Simulation summary

Task: estimate the DFT-r2SCAN result for the (201) surface of AgMg2InS4 (Cmmm).
Answer: surface formation energy 0.43 J m-2

Q: What does DFT-HSE06 give for wurtzite BeTe (P63mc)?
A: The enthalpy of formation is -0.49 eV/atom.

Task: estimate the DFT-r2SCAN result for CsMo3S3 (P6_3/m).
Answer: net magnetization 0.00 μB per atom

Task: estimate the r2SCAN+U result for Sr2Ti2O5 (P4/mmm).
Answer: crystal density 4.87 g/cm³, energy relative to competing phases 37 meV per atom and density of states at the Fermi level 0.12 per eV per atom

Task: estimate the Boltzmann equation in r2SCAN+rVV10 result for Cd6InSb4I3 (R3) (temperature: 300, grain: 50).
Answer: orientation-averaged phonon thermal conductivity at 300 K from r²SCAN Boltzmann transport calculations 0.63 W/(m K), smallest eigenvalue of the κL tensor at 300 K (r2SCAN-BTE) 0.60 W/(m K), κph anisotropy ratio (max/min, 300 K, r2SCAN-BTE) 1.07, r2SCAN Boltzmann-equation mean phonon linewidth relative to frequency at 300 K 6.08 %, relative coherence contribution to the lattice thermal conductivity at 300 K (BTE, r2SCAN) 23.48 % and average lattice thermal conductivity at 300 K for a grain size of 50 nm (BTE, r2SCAN) 0.410 W/(m K)

Task: estimate the DFT-r2SCAN result for CoBO3 (Ama2).
Answer: maximum on-site magnetic moment 1.67 Bohr magnetons, net magnetization 0.00 T and energy by which FM order is favored over the best competing order -61 meV per magnetic atom

Task: estimate the DFT-r2SCAN result for MnGe3O8 (Immm).
Answer: net magnetization 0.00 μB per atom

Q: What does r2SCAN+rVV10 give for a (112) slab of KBeBAs2 (I-4m2)?
A: The surface formation energy is 0.26 J m-2.

Q: What does DFT-r2SCAN give for the (110) surface of GaAlF6 (C2/m)?
A: The surface formation energy is 0.79 J m-2.

Q: What does DFT-r2SCAN give for a (111) slab of δ-titanium dihydride?
A: The vacuum work function is 4.03 eV.

Q: What does r2SCAN+U give for MgV2SiO8 (I-42d)?
A: The net magnetization is 0.00 μB per atom.

Q: What does a learned potential, Reuss's bound at 300 K, on a structure that the potential relaxed and DFT didn't give for Hf2TiTaAl3 (P6mm)?
A: The Reuss bulk modulus at 300 K from a machine-learning interatomic potential is 129.4 GPa.

Q: What does phonons at Γ and the response to a field (r2SCAN) give for RhGeTe (Pbca)?
A: The static dielectric constant used in AMSET is 30.1 and the effective polar phonon energy is 28 meV.

Q: What does r2SCAN+rVV10 give for Tl2SrTiSe4 (P2_12_12)?
A: The crystal density is 6.09 g/cm³, the energy relative to competing phases is 44 meV per atom and the energy of cohesion is 4.02 eV/atom.

Task: estimate the DFT-r2SCAN result for bismuth iridate (Bi2Ir2O7) (Fd-3m).
Answer: crystal density 11.01 g/cm³, energy relative to competing phases -9 meV per atom, energy of cohesion 4.63 eV/atom and density of states at the Fermi level 0.37 per eV per atom

Q: What does perturbation theory (r2SCAN) give for PdSiSe (Pca2_1) (temperature: 900, bands: hse06, carriers: holes, doping: 19)?
A: The high-frequency dielectric constant used as input to AMSET is 21.6.

Task: estimate the DFT-HSE06 result for Cs2Cd5Sb4 (Cmcm) (remark: without spin-orbit coupling).
Answer: theoretical VBM–CBM gap 0.26 eV

Q: What does r2SCAN+U give for CsTlTi4V6O24 (R-3) (temperature: 300)?
A: The maximum directional κL at 300 K from the r2SCAN+U phonon Boltzmann transport equation is 1.30 W/(m K), the r2SCAN+U BTE mean phonon thermal conductivity at 300 K neglecting phonon-isotope scattering is 1.26 W/(m K), the Γ_4ph/Γ_total of heat-carrying phonons at 300 K (r2SCAN+U, BTE) is 23.4 %, the MFP above which phonons contribute half of κL at 300 K from the Boltzmann transport equation with r²SCAN+U is 1.0 nm, the κL along a at 300 K (BTE, r2SCAN+U) is 1.23 W/(m K) and the lattice contribution to the thermal conductivity along b at 300 K (Peierls–Boltzmann equation, r2SCAN with a Hubbard U correction) is 1.23 W/(m K).

Q: What does DFT-HSE06 give for Sr3PbTe4 (R-3m)?
A: The theoretical VBM–CBM gap is 2.32 eV.

Q: What does Boltzmann equation in r2SCAN+U give for Mg3MnO4 (Cmmm) (temperature: 300)?
A: The mean relative phonon linewidth at 300 K (BTE, r2SCAN+U) is 1.37 % and the wave-like tunneling fraction of the lattice thermal conductivity at 300 K from the Boltzmann transport equation with r2SCAN+U is 2.93 %.

Task: estimate the DFT-HSE06 result for NaGaI4 (I-4).
Answer: atomic volume 50.1 Å³/atom

Task: estimate the DFT-HSE06 result for ErIrBe4 (F-43m) (remark: 4f levels left out).
Answer: theoretical direct gap Eg^dir 1.17 eV

Q: What does DFT-HSE06 give for MnGe7O16 (Cmmm) (remark: the magnetic order is undecided)?
A: The net magnetization is 0.12 μB per atom.

Task: estimate the DFT-r2SCAN result for YCoC (P4/mmm).
Answer: atomic volume 15.3 Å³/atom